We ran LDA on C₄Te₆ (P2₁/c, #14) and found that its directional harmonic mean hole mass ⟨1/mh*⟩⁻¹ is 0.685 mₑ.
We ran MACE-MPA-0 (machine-learned potential) on SrInB₂O₆ (R3̄, #148) and found that its volume is 13.1 Å³ per atom.
When an isolated sheet of ordered Hf₀.₇₅Ti₀.₂₅Se₂ is calculated with r2SCAN, the EA is 5.35 eV.
When Hf2AuAl (I4/mmm) is calculated with GW (G0W0@PBE), the electronic density of states near the Fermi level (within about 0.2 eV) is 0.882 states/eV per atom and the mean Fermi speed is 4.096 10⁵ m/s.
When Zr4AuAsO2 (P-6m2) is calculated with MACE-MPA-0 (machine-learned potential), the volume is 16.8 Å³ per atom.
We ran evGW0@PBEsol on C10H16N2O8Pd (P1) (at 0.5 GPa) and found that its computed minimum vertical band gap is 5.682 eV.
When YSi3 (Cmcm) (at 2 GPa) is calculated with LDA, the volume is 17.6 Å³ per atom.
We ran r2SCAN on Ni2CuIn2 (P-3m1) (+3% biaxial strain in the (0001) plane, other dimensions held) and found that its electronic density of states near the Fermi level (within about 0.2 eV) is 0.582 states/eV per atom, its E(ε) − E(0) is 21.40 meV per atom and its ⟨σ∥⟩ (tension positive) is 6.803 GPa.
We ran r2SCAN on ordered PbHgS₀.₅Se₁.₅ (Cm, #8) (remark: doubtful: it relaxed to a cell whose proportions differ from the given one's by over 8%) and found that its volume is 27.5 Å³ per atom.
When Ba₄N₂S (Fd3̄m, #227) is calculated with PBEsol, the CBM effective mass is 0.41 mₑ.
We ran r2SCAN+D3(BJ) on AlGa3S4I4 (Cm) and found that its directional harmonic mean hole mass ⟨1/mh*⟩⁻¹ is 0.790 mₑ.
When germanium(IV) selenide (Fdd2, #43) (+3.6% shear strain between [100] and [010]) is calculated with PBEsol, the CBM effective mass is 1.91 mₑ.
We ran r2SCAN on PbGe3Se2Te2 (Fmm2) and found that its volume is 28.6 Å³ per atom.
We ran HSE06+D3 on C10H22Cl4Se2Sn (C2/c) (at 1 GPa) and found that its longest Cl–neighbour distance in the first coordination sphere is 3.280 Å and its relative volume change is -8.943 %.
When La₃Ni₂Sn₇ (Cmmm, #65) is calculated with PBEsol, the volume is 24.0 Å³ per atom.
When Bi₂O₅ (C2/c, #15) is calculated with r2SCAN, the average of the 6 shortest interatomic distances from the Bi site is 2.131 Å.